Computed values

Within transition-state theory on ωB97M-V//r2SCAN+rVV10, Mo(CO)6 adsorbed on a full inhibitor layer of acetic acid (bound by AcOH + OH* → C2H3O2* + H2O; 3.4 per nm²) on amorphous SiO2 with 4.1 OH/nm² (1.45 nm² supercell) (remark: not checked against measurements; one patch of a glass that a learned potential made; the slab has a lower form; with estimated vibrations) is found to have an activation energy for molecular desorption from the Arrhenius equation at 250 °C of 0.64 eV, a log10(k_des/s⁻¹) for molecular desorption at 150 °C of 8.8, a log10(k_des/s⁻¹) for molecular desorption at 250 °C of 10.3 and a log10(k_des/s⁻¹) for molecular desorption at 350 °C of 11.3.
Within transition-state theory on ωB97M-V//r2SCAN+rVV10, butylamine adsorbed on NH2/NH-terminated amorphous Si3N4 (4.3 NH2/nm², 4.3 NH/nm²) (1.16 nm² supercell) (remark: not checked against measurements; one patch of a glass that a learned potential made; the slab has a lower form) is found to have an activation energy for molecular desorption from the Arrhenius equation at 250 °C of 0.78 eV, a log10(k_des/s⁻¹) for molecular desorption at 150 °C of 9.2, a log10(k_des/s⁻¹) for molecular desorption at 250 °C of 10.9, a log10(k_des/s⁻¹) for molecular desorption at 350 °C of 12.1 and a log10(k_des/s⁻¹) for molecular desorption at 450 °C of 13.0.